compound & space group & case & functional & result \\
\hline
MgO4V2 & P3m1, No. 156 & tin substitutional on vanadium (Sn_V) (site 6 of 6), 1 of 12 replaced & r2SCAN+SOC & mean density of states in a window of roughly ±0.4 eV centred on EF 0.388 states/eV per atom; total magnetization of the cell 21 Bohr magnetons; maximum atom-resolved spin moment 1.839 Bohr magnetons; highest atom-resolved orbital moment mL in absolute value 0.051 Bohr magnetons \\
Rh2SnY & I4/mmm, No. 139 & indium substitutional on tin (In_Sn), 1 of 8 replaced & GGA-PBEsol & mean density of states in a window of roughly ±0.4 eV centred on EF 0.413 states/eV per atom \\